First-principles data

Task: estimate the GGA-PBEsol result for delafossite RhCuO2(11-20) (R-3m, rhombohedral) (film thickness 4.6 Å).
Answer: surface energy σ 1.45 J/m^2

Q: What does r²SCAN give for the (11-20) facet of Ta-Al compound TaAl (P-6m2, hexagonal) (film thickness 7.3 Å) (remark: doubtful: it includes the strain energy of another functional's geometry)?
A: The surface energy σ is 2.25 J/m^2.

Q: What does GGA-PBE give for B1 caesium fluoride(110) (film thickness 4.3 Å) (remark: doubtful: it includes the strain energy of another functional's geometry)?
A: The surface energy σ is 0.17 J/m^2.

Task: estimate the revTPSS result for rock-salt potassium fluoride(001) (film thickness 21.2 Å) (remark: doubtful: it includes the strain energy of another functional's geometry).
Answer: surface energy σ 0.15 J/m^2

Task: estimate the PET-OMat-S (machine-learned potential) result for the (101) facet of copper monoxide (CuO) (P4_2/mmc, tetragonal) (film thickness 7.5 Å).
Answer: surface energy σ 0.67 J/m^2

Task: estimate the MACE-MPA-0 (machine-learned potential) result for C54-titanium disilicide(010) (film thickness 6.1 Å).
Answer: surface energy σ 1.98 J/m^2

Q: What does GGA-PBE give for the (100) facet of indium gallium aluminum arsenide InGaAlAs3 (Imm2, orthorhombic) (film thickness 4.1 Å) (remark: doubtful: it includes the strain energy of another functional's geometry)?
A: The surface energy σ is 0.48 J/m^2.

Q: What does r²SCAN give for the (100) surface of Si3C2Ge (Imm2) (4.8 Å film) (remark: doubtful: it includes the strain energy of another functional's geometry)?
A: The surface energy σ is 1.82 J/m^2.

Task: estimate the r²SCAN result for the (100) facet of scandium gallium nitride Sc3Ga2N5 (C2/m, monoclinic) (film thickness 18.0 Å) (remark: doubtful: it includes the strain energy of another functional's geometry).
Answer: surface energy σ 2.84 J/m^2

Task: estimate the GGA-PBE result for wurtzite cadmium monosulfide(10-10) (P6_3mc, hexagonal) (film thickness 7.2 Å) (remark: doubtful: it includes the strain energy of another functional's geometry).
Answer: surface energy σ 0.31 J/m^2

Task: estimate the GGA-PBEsol result for the (10-10) facet of cobalt nickel silicide Co2NiSi6 (P-3m1, trigonal) (film thickness 13.1 Å).
Answer: surface energy σ 2.14 J/m^2

Q: What does r²SCAN give for the (110) facet of Ag-Cu compound AgCu (P4/nmm, tetragonal) (film thickness 7.9 Å)?
A: The surface energy σ is 1.22 J/m^2.

Q: What does GGA-PBEsol give for the (11-20) surface of MoP (P-6m2) (8.0 Å film)?
A: The surface energy σ is 2.74 J/m^2.

Q: What does GGA-PBEsol give for the (001) facet of zabuyelite (dilithium carbonate) (film thickness 11.2 Å)?
A: The surface energy σ is 0.20 J/m^2.

Q: What does GGA-PBEsol give for pyrite-type platinum diphosphide(001) (Pa-3, cubic) (film thickness 8.5 Å)?
A: The surface energy σ is 1.70 J/m^2.

Q: What does r²SCAN give for NbTa2CN2(010) (Amm2, orthorhombic) (film thickness 9.2 Å)?
A: The surface energy σ is 3.37 J/m^2.

Task: estimate the GGA-PBE result for the (010) surface of OsPtO4 (Cmmm) (9.7 Å film).
Answer: surface energy σ 0.87 J/m^2

Q: What does LDA give for Heusler SnCo2Ti(110) (Fm-3m, cubic) (film thickness 4.2 Å) (remark: doubtful: it includes the strain energy of another functional's geometry)?
A: The surface energy σ is 1.84 J/m^2.

Task: estimate the GGA-PBE result for the (001) surface of Cu2GaAlO4 (Pnnm) (4.4 Å film) (remark: doubtful: it includes the strain energy of another functional's geometry).
Answer: surface energy σ 1.15 J/m^2

Q: What does GGA-PBEsol give for the (001) facet of titanium(III) nitride (TiN) (film thickness 12.7 Å) (remark: doubtful: it includes the strain energy of another functional's geometry)?
A: The surface energy σ is 1.51 J/m^2.

Task: estimate the LDA result for the (110) facet of Ni-Zn-Cu compound Ni2ZnCu (Fm-3m, cubic) (film thickness 6.0 Å).
Answer: surface energy σ 2.25 J/m^2

Task: estimate the rVV10 result for the (010) facet of sodium platinum oxide Na2PtO2 (Immm, orthorhombic) (film thickness 7.0 Å) (remark: doubtful: it includes the strain energy of another functional's geometry).
Answer: surface energy σ 0.88 J/m^2

Q: What does GGA-PBE give for CsCl-type rubidium iodide(110) (film thickness 18.5 Å) (remark: doubtful: it includes the strain energy of another functional's geometry)?
A: The surface energy σ is 0.10 J/m^2.

Q: What does MACE-MPA-0 (machine-learned potential) give for the (11-20) surface of L11 PtCu (R-3m) (9.5 Å film)?
A: The surface energy σ is 1.88 J/m^2.